Calculated properties

When CaV2O6 (C2/m) (-0.5% uniaxial strain along [001]) is calculated with MACE-MPA-0 (machine-learned potential) (remark: doubtful: it relaxed to a cell whose proportions differ from the given one's by over 8%), the ΔE vs. the undeformed cell is 0.055 meV per atom and the uniaxial stress (+ tensile, − compressive) is -0.223 GPa.
When BaCaBeSb2 (Cmc2_1, #36) (+1.6% biaxial strain in the (100) plane) is calculated with r2SCAN meta-GGA, the ΔE vs. the undeformed cell is 3.393 meV per atom and the mean in-plane normal stress in the tension-positive convention is 1.104 GPa.